Calculations on S vacancy in La3CuGeS7 (P63) (site 6c at 0.11 0.59 0.73, in the growth that favours it most) with r²SCAN with HSE06 band edges (remark: further charges may be stable) yield an E_form (EF at midgap) of 0.88 eV.